Within r²SCAN, TiTa2W (#123) is found to have an atomic volume of 17 Å³/atom.
Within r2SCAN+rVV10 shifted to the HSE06 gap, RbYGeSe3 (#11) is found to have a calculated E_onset − Eg of 0.14 eV, a photon energy hν at the 10 per micron onset of direct absorption of 2.28 eV, an absorption coefficient at 589 nm from direct transitions of 2.8 per μm and an ideal PCE at 0.5 μm absorber thickness (direct transitions only) of 25.9 %.
NbMnPd6 (#123) was studied in r²SCAN, where its formation energy equals -0.5 eV per atom.
Within r²SCAN, La2NiRhZn4 (#38) is found to have a C44 of 27.1 GPa, a C55 of 36.9 GPa and a C66 of 64.1 GPa.
Within r2SCAN+rVV10, CsPu2Cl5 (#71) is found to have a magnetic polarization J of 0.60 T.
Within r²SCAN, Ni4AlGe (Pmc21) is found to have a first-neighbor distance r(Ni–Ge) of 2.35 Å and a first-neighbor distance r(Ni–Al) of 2.39 Å.
BaMnGe2S6 (C2/c) was studied in r²SCAN, where its energy offset ΔE to the next same-spin valence band equals 0.04 eV.
BiNiIrO6 (#102) was studied in r2SCAN+U, where its conduction-band effective mass parallel to the ab plane equals 0.71 m_0 and its electron effective mass along the c axis equals 0.51 m_0.